{"formula": "Si-Si bond oxidation by H2O2 with H3O⁺ ions in aqueous solution, SiH2(SiH3)-SiH3 cluster model of silicon", "case": "concerted oxidation pathway, 3 extra explicit waters, 1 mol L⁻¹ pre-associated etchant", "xc": "LC-ωPBE-D3(BJ)/SMD//B3LYP-D4", "remark": "this method missed its lab check", "Gibbs energy of the transition state relative to the separated reactants (2 Si-O bonds form, Si-Si breaks, O-O breaks and 2 H transfers, 25 °C) [kJ/mol]": 145.0}